DFT results

Compound & Space group & Theory & Mean Bader basin volume V$_{Bader}$ of Ba [Å3] & Mean Bader basin volume V$_{Bader}$ of Pd [Å3] & Mean Bader basin volume V$_{Bader}$ of In [Å3] \\
\hline
BaPdIn3 & I4mm & DFT-r2SCAN & 28.1 & 26.1 & 27.2 \\